Bi3Sb3Se8S, freestanding sheet | PBEsol+D3(BJ) (remark: doubtful: it includes the strain energy of another functional's geometry) | mixing enthalpy ΔH_mix with respect to BiSbS3 and BiSbSe3 in the same 2D structure: -0.571 meV atom⁻¹
Bi3Sb3Se5S4, freestanding sheet | PBEsol+D3(BJ) (remark: doubtful: it includes the strain energy of another functional's geometry) | mixing enthalpy ΔH_mix with respect to BiSbS3 and BiSbSe3 in the same 2D structure: 0.32 meV atom⁻¹